face-centered cubic platinum, Nb_Pt defect, Nb doping level: 12.5% by MS2 => density of states within about 0.4 eV of the Fermi level 0.934 states/eV per atom